{"compound": "AlInCu2OSe3", "space_group": "P1", "method": "DFT (PBEsol)", "incompressibility [GPa]": 72}
{"compound": "CdAg2SiSSe3", "space_group": "Cm", "method": "DFT (PBEsol)", "incompressibility [GPa]": 59}